DFT results

BaLu2Te4 in Pnma, orthorhombic by r2SCAN => formation enthalpy -1.8 eV per atom
MgIn2Se2S2 in R-3m by r2SCAN+rVV10 => K0 35 GPa